Simulation summary

4H-silicon carbide, defect pair of C-site N and N at an interstitial site (N_C–Nᵢ), 4H polytype, charge +1, spin 1/2, on the quasi-cubic site of C, about Cs symmetry, nucleus: C with 4 Si at 1.86 to 1.89 Å, 2.83 Å from the atom with the most spin, mean of 2 alike by r2SCAN on HSE06 geometries (remark: in a test radical the isotropic part was over 25% off the all-electron value) => isotropic ¹³C hyperfine coupling a 16.0 MHz, axial ¹³C hyperfine coupling b (A∥ = a + 2b) 2.85 MHz
C (space group Fd-3m), Cl on C's site, charge -2, spin 1/2, about Cs symmetry, nucleus: C with 4 C at 1.53 to 1.59 Å, 4.56 Å from the atom with the most spin by PBEsol on HSE06 geometries => isotropic ¹³C hyperfine coupling a 23.9 MHz, axial ¹³C hyperfine coupling b (A∥ = a + 2b) 0.38 MHz, net spin on the atom (in its Voronoi cell) 0.011 electrons